First-principles data

a-SiO2 functionalized with OH at 4.1 groups/nm², surface O atom (bonded to Si, and to Ta of the adsorbate; 0.4 Å below the adsorbate-free surface's top heavy atom; one of 3 alike) beside the adsorbed product of the step O-H* + (O)2TaCl3* → (O)3TaCl2* + HCl (earlier: TaCl5 binds at O-H and loses Cl as HCl, then the grafted group loses Cl as HCl to another O-H), 0.69 nm⁻² coverage
functional: PBEsol ΔSCF on r²SCAN+rVV10 geometries
remark: its lab check passed, but had no case like this; one small patch, and a learned potential made the glass; the surface is metastable, as it has a lower form; the product may have lower forms
BE(O 1s) relative to E_vac of the surface prior to adsorption (single-line experimental calibration): 537.79 eV
O 1s binding energy shift relative to the substrate peak: -0.37 eV

amorphous HfO2 with 6.7 OH per nm²
functional: HSE06 ΔSCF on r²SCAN+rVV10 geometries
remark: its lab check passed, but had no case like this; one small patch, and a learned potential made the glass
vacuum-referenced O 1s XPS binding energy of the interior component at a depth of roughly 6 Å (calibrated to a single measured peak): 534.35 eV

(0001)-oriented α-Al2O3 with its surface hydroxylated to 15.3 bridging OH per nm², surface O atom (bonded to 2 Al, and to Al of the adsorbate; accepting an H bond from O; level with the adsorbate-free surface's top heavy atom; one of 2 alike) beside the adsorbed product of the step O-H* + O-AlMe(OiPr)* → (O)2Al(OiPr)* + CH4 (earlier: AlMe2(OiPr) monomer binds at O-H and loses Me as CH4), 0.73 nm⁻² coverage
functional: HSE06 ΔSCF on r²SCAN+rVV10 geometries
remark: its lab check passed, but had no case like this; the product may have lower forms
BE(O 1s) relative to E_vac of the surface prior to adsorption (single-line experimental calibration): 533.90 eV
O 1s binding energy shift relative to the substrate peak: -0.25 eV

amorphous InGaZnO4 with 6.9 OH per nm², O atom (in C3H8AlO2; bonded to H and Al) of the adsorbed product of the step O-AlMe(OiPr)* + H2O → O-Al(OH)(OiPr)* + CH4 (earlier: AlMe2(OiPr) monomer binds at O-H and loses Me as CH4), coverage 0.86 per nm²
functional: r²SCAN ΔSCF on r²SCAN+rVV10 geometries
remark: its lab check passed, but had no case like this; one small patch, and a learned potential made the glass; the surface is metastable, as it has a lower form; the product may have lower forms
BE(O 1s) relative to E_vac of the surface prior to adsorption (single-line experimental calibration): 536.60 eV
O 1s binding energy shift relative to the substrate peak: 2.06 eV
O 1s CLS in the initial-state approximation, relative to the substrate peak: -0.32 eV
final-state term of ΔEB(O 1s) relative to the substrate peak: 2.38 eV